Calculated properties

compound & functional & valence offset (film less substrate) [eV] & conduction offset (film less substrate) [eV] \\
\hline
AlGaN2 (110) (Pmc21) [wurtzite (10-10)] grown on Nb2O5 (001) (C2/c), fit 3 & r2SCAN+rVV10 with HSE06 band edges & 1.92 & 2.21 \\